Calculated properties

Task: estimate the LAK on r²SCAN geometries result for an In atom (bonded to 5 O and 1 H; to 5 O without the defect; 2.24 Å from the defect) at interstitial H (charge -1; as H on metal; nearest metals Ga at 1.6 Å, Ga at 2.2 Å, In at 2.2 Å, Ga at 2.8 Å and Zn at 3.0 Å) in InGaZnO4 (amorphous, quench rate = 270 K/ps) (remark: such values missed their lab check, which had only other elements; a learned potential made the glass; usually not the lowest form at this charge).
Answer: C_Q (e²qQ/h) of ¹¹⁵In -233 MHz